Simulation summary

Formula & Case & Method & Remark & Result \\
\hline
methylated amorphous SiO2 (a model of SiOCH), with 2.8 Si-CH3 and 1.4 OH per nm², carrying the product of O-H* + Mo(NMe2)4 → O-Mo(NMe2)3* + HNMe2 & reaction Mo(NMe2)3* + H2 → MoH(NMe2)2* + HNMe2, 1.45 nm² cell & ωB97M-V//r2SCAN+rVV10 & not checked against measurements; one patch of a glass that a learned potential made; the reference surface isn't in its lowest form; the reference surface relaxed to a lower form; the slab may have a lower form & transition-state level, with the zero of energy at the separated reactants 0.97 eV \\
clean (0001) surface of ruthenium & reaction Ru(EtCp)2 → C14H17Ru* + H* (by C-H scission; Ru(EtCp)2 = bis(ethylcyclopentadienyl)ruthenium) at a full inhibitor layer of phenylphosphonic acid (bound by PhPO3H2 → PC6H6O3* + ½ H2; 1.9 per nm²), less one molecule per cell,, 1.57 nm² supercell & rev-vdW-DF2//r2SCAN+rVV10 & not checked against measurements & transition-state level, with the zero of energy at the separated reactants -0.99 eV; transition-state energy relative to the adsorbed state 0.08 eV; change in transition-state energy due to the inhibitor (inhibited − uninhibited, most favorable site on each) 0.85 eV; reaction energy from the separated reactants to the adsorbed products -1.70 eV \\
hydroxylated ($\bar{1}$11) surface of monoclinic HfO$_{2}$ with terminal and bridging OH coverages of 2.3 and 2.3 nm⁻², respectively & reaction [C6H6N]* + Hf(NMe2)4 → NMe2* + [C6H6N]Hf(NMe2)3 (Hf(NMe2)4 = tetrakis(dimethylamido)hafnium) at a full inhibitor layer of aniline (bound by aniline + OH* → C6H6N* + H2O; 4.6 per nm²), 1.31 nm² supercell & rev-vdW-DF2//r2SCAN+rVV10 & not checked against measurements; from a constrained structure, not a true saddle & transition-state level, with the zero of energy at the separated reactants 7.34 eV; transition-state energy relative to the adsorbed state 7.89 eV \\
bare W(110) & reaction C3H7O* + H2 → iPrOH + H* at a full inhibitor layer of isopropanol (bound by iPrOH → C3H7O* + ½ H2; 4.0 per nm²), 1.48 nm² cell & RPBE//r2SCAN+rVV10 & r2SCAN+rVV10 missed its lab check on layers' densities and losses; a barrierless path may exist; a higher saddle may lie on the way & transition-state level, with the zero of energy at the separated reactants 0.54 eV; largest barrier from a minimum on the path itself 1.48 eV \\
clean (111) surface of copper & reaction CoCp(CO)2 → Co(CO)2* + C5H5* (CoCp(CO)2 = dicarbonyl(cyclopentadienyl)cobalt) at a full inhibitor layer of butanethiol (bound by BuSH → C4H9S* + ½ H2; 6.1 per nm²), 1.48 nm² supercell & r2SCAN+rVV10 & not checked against measurements; a structure isn't fully relaxed; from a constrained structure, not a true saddle; the inhibitors move aside, over an unknown barrier & transition-state level, with the zero of energy at the separated reactants 5.86 eV; transition-state energy relative to the adsorbed state 6.23 eV; change in transition-state energy due to the inhibitor (inhibited − uninhibited, most favorable site on each) 6.60 eV \\
TiN(111), with a full layer of O in the places of the next N, and H on one O in three, carrying the product of O-H* + Ru(EtCp)2 → O-Ru(EtCp)* + EtCpH & reaction Ru(EtCp)* + H2 → RuH* + EtCpH, 0.93 nm² supercell & optB88-vdW//r2SCAN+rVV10 & not checked against measurements; a lower path may exist; a structure isn't fully relaxed; its electronic state is in doubt; the precursor's own reaction is doubtful & transition-state level, with the zero of energy at the separated reactants 1.07 eV \\